Simulation summary

LDA predicts that a two-dimensional (2D) nanosheet of rhombohedral MoS₂ (1 ML) has a formation energy per atom of -1.06 eV atom⁻¹.

PBEsol gives chalcopyrite CuInSe₂ (110) in I-42d, No. 122 (6.1 Å slab) a surface energy of 0.39 J/m².

LDA predicts that Ga₄SSe₂Te in Cm, No. 8 has a hole effective mass (harmonic mean over directions) of 0.211 mₑ and a ΔE_mix vs. Cm Ga₄Se₃S and Cm Ga₄Te₃S of 12.13 meV/atom.

PBE predicts that O₆SnSr₂Ti (100) in I4/m, No. 87 (8.4 Å slab) has an ionization energy of 6.12 eV.

revPBE+D3(BJ) predicts that Sr4Se3S in Pm-3m has a calculated largest eigenvalue gap in the neighborhood of the Fermi level of 2.629 eV and a calculated E_gap (HOMO-LUMO) of 2.629 eV.

PBE+U gives a fluorine substitutional on oxygen (site 4 of 4) in Cu₂GaInO₄ in P-6m2, No. 187 (1-in-24 replacement) a calculated E_gap (HOMO-LUMO) of 0.000 eV.

MACE-MPA-0 (machine-learned potential) predicts that B₂CoFe (100) in Pmn2₁, No. 31 (9.0 Å slab) has a surface energy of 2.74 J/m².

LAK gives Se₅Te in C2, No. 5 (remark: doubtful: it includes the strain energy of another functional's geometry) a mixing enthalpy (reference states: Te and Se, both in space group P3121) of 3.363 meV/atom.

HSE06+D3(BJ) gives a two-dimensional (2D) nanosheet of Al₂SSe in R3m, No. 160 (4-layer) a calculated electronic band gap of 2.15 eV.

PBE+D3(BJ) gives Be4TeSe3 in P-43m an electron band mass of 0.32 mₑ.

RPBE predicts that C₈Si₇Sn in F-43m, No. 216 (remark: doubtful: it includes the strain energy of another functional's geometry) has a formation energy per atom of -0.05 eV atom⁻¹.

WC predicts that AsBBiIn (11-20) in R3m, No. 160 (4.1 Å slab) has an ionization energy of 4.68 eV.